When Al4Co6TiZr [I4/mmm] is calculated with PBEsol+DMFT, the long-time d-shell moment in the paramagnet (maximum over sites) is 0.298 μB, the maximum short-time (τ = 0) d-shell moment is 1.586 μB and the quasiparticle mass renormalisation is 1.554.
We ran PBEsol+DMFT on MoTi5 [Cmmm] and found that its long-time d-shell moment in the paramagnet (maximum over sites) is 0.242 μB, its maximum short-time (τ = 0) d-shell moment is 1.726 μB and its quasiparticle mass renormalisation is 1.208.
When L12 Rh3Zr is calculated with PBEsol+DMFT, the long-time d-shell moment in the paramagnet (maximum over sites) is 0.073 μB, the maximum short-time (τ = 0) d-shell moment is 1.251 μB and the quasiparticle mass renormalisation is 1.117.
When Sc2TiN3 [Immm] is calculated with PBEsol+DMFT, the long-time d-shell moment in the paramagnet (maximum over sites) is 0.067 μB, the maximum short-time (τ = 0) d-shell moment is 1.363 μB and the quasiparticle mass renormalisation is 1.101.
When C2Fe [Cmmm] (fixed FeB2 cell) is calculated with PBEsol+DMFT, the long-time d-shell moment in the paramagnet (maximum over sites) is 0.702 μB, the maximum short-time (τ = 0) d-shell moment is 1.812 μB and the quasiparticle mass renormalisation is 1.953.
When rutile O2Ru is calculated with PBEsol+DMFT, the long-time d-shell moment in the paramagnet (maximum over sites) is 0.656 μB, the maximum short-time (τ = 0) d-shell moment is 1.662 μB and the quasiparticle mass renormalisation is 1.668.
We ran PBEsol+DMFT on MoS4Zr [Pmmn] (uniaxial strain ∥ [100]: +1.2%) and found that its long-time d-shell moment in the paramagnet (maximum over sites) is 0.363 μB, its maximum short-time (τ = 0) d-shell moment is 1.781 μB and its quasiparticle mass renormalisation is 1.162.
We ran PBEsol+DMFT on Co2GeSi2W [P4mm] and found that its long-time d-shell moment in the paramagnet (maximum over sites) is 0.130 μB, its maximum short-time (τ = 0) d-shell moment is 1.332 μB and its quasiparticle mass renormalisation is 1.163.